Calculated properties

| Crystal | Symmetry | Theory | Formation energy [eV atom⁻¹] |
|---|---|---|---|
| InSbTe₃ | P321 | r2SCAN+rVV10 | -0.24 |
| BaGe2O5 | C2/m | DFT (r2SCAN) | -2.23 |
| ZrAl₂Ge | I4/mmm | DFT (r2SCAN) | -0.47 |
| Na₂Hf₆P₃Te₆ | P3̄1m | r2SCAN+rVV10 | -1.21 |